Computed values

Formula  Space group  Case  Theory  IP [eV]
Bi3AsSe3  P21/m  (010) surface, 10.5 Å film  optB86b-vdW  4.90
LaTiO3  C2/m  (001) surface, 11.7 Å film  DFT (PBEsol)  2.62